TM gives hexagonal Mo₄Al₃ [P6/mmm] (on the lattice of Nb4Al3) (remark: doubtful: the average over energy may be far from the value at the Fermi level itself, and can even change the other way) a density of states within about 0.2 eV of the Fermi level of 0.729 states/eV per atom.

optB88-vdW predicts that tetragonal Y₂RuAgC [P4/mmm] has a density of states within about 0.2 eV of the Fermi level of 0.464 states/eV per atom.

r2SCAN meta-GGA predicts that CaAg2In [Fm-3m] (at 3 GPa) has a density of states within about 0.2 eV of the Fermi level of 0.406 states/eV per atom and a mean Fermi velocity of 8.365 10⁵ m/s.

WC predicts that orthorhombic Sr₂Au₂ZnSi₅ [Amm2] (+1% uniaxial strain along [100]) has a density of states within about 0.2 eV of the Fermi level of 0.362 states/eV per atom, an energy relative to the unstrained cell of 0.360 meV/atom and a uniaxial stress, positive in tension of 0.702 GPa.

GGA-PBEsol gives tetragonal InGa₂ [I4/mmm] (on the lattice of InSn2) (remark: doubtful: it relaxed to a cell whose proportions differ from the given one's by over 8%) a density of states within about 0.2 eV of the Fermi level of 0.542 states/eV per atom, a mean Fermi velocity of 8.753 10⁵ m/s, a Drude plasma energy (mean over directions) of 8.427 eV, a Drude plasma energy (in the basal plane) of 8.918 eV, a Drude plasma energy (along c) of 7.348 eV and a resistivity times mean free path, ρλ (mean over directions) of 8.552 10⁻¹⁶ Ω m².

TPSS predicts that NiAs-type scandium monotelluride (-2% biaxial strain in the (11-20) plane) has a density of states within about 0.2 eV of the Fermi level of 0.799 states/eV per atom.

r2SCAN meta-GGA predicts that trigonal SrPbCu₂O₂Se₂ [P3m1] (on the lattice of SrPbCu2O2S2) has a density of states within about 0.2 eV of the Fermi level of 0.697 states/eV per atom.

TM predicts that tetragonal ScGeTe [P4/nmm] has a density of states within about 0.2 eV of the Fermi level of 0.467 states/eV per atom.

mTASK gives hexagonal silicon phosphide (SiP) [P6₃mc] a density of states within about 0.2 eV of the Fermi level of 0.258 states/eV per atom and a mean Fermi velocity of 8.591 10⁵ m/s.

TPSS gives B20 PtAl (+3.6% uniaxial strain along [111], other dimensions held) a density of states within about 0.2 eV of the Fermi level of 0.224 states/eV per atom, an energy relative to the unstrained cell of 16.17 meV/atom and a uniaxial stress, positive in tension of 9.381 GPa.

r2SCAN+rVV10 predicts that trigonal ZrPt₂S₂Te₄ [P3m1] (at 1.5 GPa) has a density of states within about 0.2 eV of the Fermi level of 0.382 states/eV per atom.

mBEEF predicts that tetragonal Mo₇Cu [P4/mmm] has a density of states within about 0.2 eV of the Fermi level of 0.887 states/eV per atom.

MS1 gives rhombohedral Y₂ZnPt₃ [R-3m] (on the lattice of Y2ZnNi3) a density of states within about 0.2 eV of the Fermi level of 0.466 states/eV per atom.

rev-vdW-DF2 gives trigonal Sn₂Sc₂Se₅ [P-3m1] a density of states within about 0.2 eV of the Fermi level of 0.077 states/eV per atom.

r2SCAN meta-GGA predicts that L12 ZnPt₃ [Pm-3m] (on the lattice of CoPt3) (remark: doubtful) has a density of states within about 0.2 eV of the Fermi level of 0.880 states/eV per atom and a mean Fermi velocity of 4.219 10⁵ m/s.

r2SCAN meta-GGA predicts that Fe2Co [I4/mmm] (at 8 GPa) has a density of states within about 0.2 eV of the Fermi level of 0.371 states/eV per atom, a mean Fermi velocity of 5.792 10⁵ m/s, a spin polarisation near the Fermi level of -25.44 % and a largest spin moment on one atom of 2.893 μB.

BEEF-vdW gives trigonal HfSeTe [P3m1] (at 1.5 GPa) a density of states within about 0.2 eV of the Fermi level of 0.234 states/eV per atom.

GGA-PBEsol gives trigonal TiVSeTe₃ [P3m1] a density of states within about 0.2 eV of the Fermi level of 0.516 states/eV per atom, a spin polarisation near the Fermi level of 3.51 % and a largest spin moment on one atom of 1.109 μB.

GGA-PBEsol predicts that orthorhombic nickel monoaluminide (NiAl) [Pmmn] has a density of states within about 0.2 eV of the Fermi level of 0.589 states/eV per atom and a mean Fermi velocity of 4.398 10⁵ m/s.

GGA-PBEsol gives L12 NbRu₃ a density of states within about 0.2 eV of the Fermi level of 1.067 states/eV per atom and a mean Fermi velocity of 4.977 10⁵ m/s.

rSCAN predicts that trigonal VPtTe₄ [P-3m1] has a density of states within about 0.2 eV of the Fermi level of 0.607 states/eV per atom, a spin polarisation near the Fermi level of 61.20 % and a largest spin moment on one atom of 1.992 μB.

HSE06 hybrid DFT predicts that monoclinic InGa₂AlSb₄ [C2/m] has a density of states within about 0.2 eV of the Fermi level of 0.416 states/eV per atom.

GGA-PBEsol gives tetragonal Sn₂CuIn [P4/mmm] a density of states within about 0.2 eV of the Fermi level of 0.446 states/eV per atom, a shear modulus (Hill average) of 6.68 GPa, a Young's modulus (Hill average) of 19.35 GPa, an elastic constant C11 of 68.00 GPa, an elastic constant C12 of 63.85 GPa and an elastic constant C13 of 58.84 GPa.

HSE06 hybrid DFT gives hexagonal InSnSb [P6₃mc] (+1.2% uniaxial strain along [0001]) a density of states within about 0.2 eV of the Fermi level of 0.350 states/eV per atom, an energy relative to the unstrained cell of 0.599 meV/atom and a uniaxial stress, positive in tension of 0.582 GPa.

HSE06 hybrid DFT gives hexagonal titanium monoxide (TiO) [P-62m] (-2.4% biaxial strain in the (10-10) plane, other dimensions held) a density of states within about 0.2 eV of the Fermi level of 0.058 states/eV per atom, an energy relative to the unstrained cell of 22.79 meV/atom and a mean in-plane stress, positive in tension of -15.92 GPa.

r2SCAN+SOC gives cubic MgTiZnPt [F-43m] a density of states within about 0.2 eV of the Fermi level of 0.444 states/eV per atom and a mean Fermi velocity of 2.843 10⁵ m/s.

r2SCAN+SOC gives IrO2 [P42/mnm] a density of states within about 0.2 eV of the Fermi level of 0.453 states/eV per atom.

vdW-DF2 gives Mo2SeTe3 [Pm] (+3% uniaxial strain along [100]) a density of states within about 0.2 eV of the Fermi level of 0.388 states/eV per atom, an energy relative to the unstrained cell of 7.158 meV/atom and a uniaxial stress, positive in tension of 2.602 GPa.

MS-B86bl predicts that orthorhombic Co₄ZrTaSi₄ [Cmmm] has a density of states within about 0.2 eV of the Fermi level of 0.400 states/eV per atom.

GGA-PBEsol gives rhombohedral BaPtAl₂ [R3m] a density of states within about 0.2 eV of the Fermi level of 0.711 states/eV per atom, a mean Fermi velocity of 3.635 10⁵ m/s, a shear modulus (Hill average) of 28.64 GPa, a Young's modulus (Hill average) of 74.50 GPa, an elastic constant C11 of 147.2 GPa and an elastic constant C12 of 52.90 GPa.

DFT-LDA gives YZn3Ga4 [P4/mmm] a density of states within about 0.2 eV of the Fermi level of 0.178 states/eV per atom.

MS-PBEl gives Ti4RuPd [P4/mmm] (-3% biaxial strain in the (001) plane) (remark: doubtful: the average over energy may be far from the value at the Fermi level itself, and can even change the other way) a density of states within about 0.2 eV of the Fermi level of 0.759 states/eV per atom.